First-principles data

LaO₉V₃ (#11)
functional: derived from a search for surface states (r2SCAN)
remark: may differ on a face or cut of like energy
share of the crystal's semilocal gap that the face keeps: 93 %

ilmenite-type MgO₃Sn
functional: derived from a search for surface states (r2SCAN)
share of the crystal's semilocal gap that the face keeps: 100 %

BaTi2O5 (Pnma)
functional: derived from a search for surface states (r2SCAN)
remark: may differ on a face or cut of like energy
share of the crystal's semilocal gap that the face keeps: 96 %

wurtz-stannite CdCu₂Se₄Si
functional: derived from a search for surface states (r2SCAN+rVV10)
share of the crystal's semilocal gap that the face keeps: 100 %

BaO₄Y₂ (#62)
functional: derived from a search for surface states (r2SCAN)
remark: may differ on a face or cut of like energy
share of the crystal's semilocal gap that the face keeps: 86 %

MgCdO2 (R-3m)
functional: derived from a search for surface states (r2SCAN)
share of the crystal's semilocal gap that the face keeps: 95 %

ordered Mg₀.₂₅Zn₀.₇₅Se (#121)
functional: derived from a search for surface states (r2SCAN)
remark: may differ on a face or cut of like energy
share of the crystal's semilocal gap that the face keeps: 99 %

double perovskite MgNd₂O₆Ti
functional: derived from a search for surface states (r2SCAN)
remark: may differ on a face or cut of like energy; 4f levels left out
share of the crystal's semilocal gap that the face keeps: 86 %

Ba₄Ga₆O₁₃ (#45)
functional: derived from a search for surface states (r2SCAN)
remark: the crystal distorts in a learned potential
share of the crystal's semilocal gap that the face keeps: 95 %

Ga₂O₆Sr₃ (#139)
functional: derived from a search for surface states (r2SCAN)
share of the crystal's semilocal gap that the face keeps: 100 %

CaY2O4 (Fd-3m)
functional: derived from a search for surface states (r2SCAN)
share of the crystal's semilocal gap that the face keeps: 79 %

Cd₂GeO₄ (#62)
functional: derived from a search for surface states (r2SCAN)
share of the crystal's semilocal gap that the face keeps: 97 %

BaN₂Zr (#129)
functional: derived from a search for surface states (r2SCAN)
share of the crystal's semilocal gap that the face keeps: 90 %

calcite-type BGaO₃ (#167)
functional: derived from a search for surface states (r2SCAN)
share of the crystal's semilocal gap that the face keeps: 80 %

SrTm2O4 (Pnma)
functional: derived from a search for surface states (r2SCAN)
remark: 4f levels left out
share of the crystal's semilocal gap that the face keeps: 79 %

CuLuS₃Sr (#63)
functional: derived from a search for surface states (r2SCAN+rVV10)
remark: may differ on a face or cut of like energy
share of the crystal's semilocal gap that the face keeps: 100 %